When Ta4Mo in I4/m is calculated with PBEsol, the density of states within about 0.2 eV of the Fermi level is 1.048 states/eV per atom, the shear modulus (Hill average) is 71.94 GPa, the Young's modulus (Hill average) is 194.5 GPa, the elastic constant C11 is 317.1 GPa, the elastic constant C12 is 166.9 GPa and the elastic constant C13 is 171.6 GPa.
When Np2Rh2In in P4/mbm is calculated with r2SCAN, the density of states within about 0.2 eV of the Fermi level is 1.059 states/eV per atom, the spin polarisation near the Fermi level is 47.99 % and the largest spin moment on one atom is 3.379 μB.